Calculated properties

Calculations on tetragonal ZrAl2SrO6 in P4/mmm with rigid-ion Morse (force field) yield an elastic constant C44 of 124.0 GPa, a Poisson's ratio (Hill average) of 0.316, a longitudinal speed of sound in a polycrystal of 7.743 km/s, a transverse speed of sound in a polycrystal of 4.019 km/s and an elastic Debye temperature of 618.1 K.
Calculations on Zn5HgTe6 in P3m1 with Stillinger-Weber (force field) yield an elastic constant C44 of 16.55 GPa.
Calculations on trigonal MoMnPAs in P3m1 with MACE-MPA-0 (machine-learned potential) (remark: not the ground state) yield an elastic constant C44 of 180.9 GPa, a Poisson's ratio (Hill average) of 0.239, a longitudinal speed of sound in a polycrystal of 6.243 km/s, a transverse speed of sound in a polycrystal of 3.658 km/s and an elastic Debye temperature of 498.5 K.
With Stillinger-Weber (force field), we obtain for trigonal ordered ZnS0.75Te0.25 in P3m1 an elastic constant C44 of 25.90 GPa, a Poisson's ratio (Hill average) of 0.349, a longitudinal speed of sound in a polycrystal of 5.842 km/s, a transverse speed of sound in a polycrystal of 2.812 km/s and an elastic Debye temperature of 334.9 K.
Calculations on trigonal Al6N3AsP2 in P31m with PET-OMat-S (machine-learned potential) yield an elastic constant C44 of 50.79 GPa.
Experiment gives Fe (Im-3m) a longitudinal speed of sound of 5950 m/s (293 K). Experiment gives Fe (bcc, Im-3m) a transverse speed of sound of 3226 m/s (polycrystal). Experiment gives Fe (phase not stated) a Debye temperature of 467 K (calorimetric, approximate high-temperature limit). Experiment gives Fe (α) a Poisson's ratio of 0.29 (298 K, isotropic solid). Calculations on cubic Fe in Fm-3m with DFT (PBEsol) (remark: doubtful) yield an elastic constant C44 of 271.5 GPa, a Poisson's ratio (Hill average) of 0.247, a longitudinal speed of sound in a polycrystal of 7.867 km/s, a transverse speed of sound in a polycrystal of 4.559 km/s and an elastic Debye temperature of 699.0 K.
With SevenNet-l3i5 (machine-learned potential), we obtain for tetragonal Ga3PAs2 in I-4m2 an elastic constant C44 of 42.47 GPa, a Poisson's ratio (Hill average) of 0.281, a Vickers hardness (empirical estimate) of 5.071 GPa, a longitudinal speed of sound in a polycrystal of 4.810 km/s, a transverse speed of sound in a polycrystal of 2.654 km/s and an elastic Debye temperature of 311.3 K.
With MACE-MPA-0 (machine-learned potential), we obtain for tetragonal CoFeB2 in I-4m2 an elastic constant C44 of 196.4 GPa.
With DFT (PBEsol), we obtain for C40 WSi2 an elastic constant C44 of 144.9 GPa.
With PET-OMat-S (machine-learned potential), we obtain for trigonal TaZrHfN3 in P3m1 an elastic constant C44 of 170.8 GPa, a Poisson's ratio (Hill average) of 0.311, a longitudinal speed of sound in a polycrystal of 5.979 km/s, a transverse speed of sound in a polycrystal of 3.128 km/s and an elastic Debye temperature of 461.7 K.
Calculations on hexagonal AlScAg2O4 in P-6m2 with MACE-MPA-0+D3(BJ) (machine-learned potential) yield an elastic constant C44 of 26.13 GPa.
With MACE-MPA-0 (machine-learned potential), we obtain for trigonal Zn6Te5S in P31m an elastic constant C44 of 18.13 GPa, a Poisson's ratio (Hill average) of 0.304, a longitudinal speed of sound in a polycrystal of 3.804 km/s, a transverse speed of sound in a polycrystal of 2.020 km/s and an elastic Debye temperature of 221.2 K.
With SevenNet-l3i5 (machine-learned potential), we obtain for tetragonal CuCdO2 in P-4m2 an elastic constant C44 of 14.24 GPa, a Poisson's ratio (Hill average) of 0.351, a longitudinal speed of sound in a polycrystal of 4.103 km/s, a transverse speed of sound in a polycrystal of 1.964 km/s and an elastic Debye temperature of 285.1 K.
With DFT (PBEsol), we obtain for tetragonal ordered HgS0.5Se0.5 in P-4m2 an elastic constant C44 of 20.77 GPa, a Poisson's ratio (Hill average) of 0.380, a longitudinal speed of sound in a polycrystal of 3.093 km/s, a transverse speed of sound in a polycrystal of 1.359 km/s and an elastic Debye temperature of 151.8 K.
With MACE-MPA-0+D3(BJ) (machine-learned potential), we obtain for trigonal ordered InSe0.75S0.25 in P3m1 an elastic constant C44 of 10.24 GPa.
With PET-OMAD-S (machine-learned potential), we obtain for CdZnS2 in P3m1 an elastic constant C44 of 20.08 GPa, a Poisson's ratio (Hill average) of 0.342, a longitudinal speed of sound in a polycrystal of 4.598 km/s, a transverse speed of sound in a polycrystal of 2.253 km/s and an elastic Debye temperature of 269.3 K.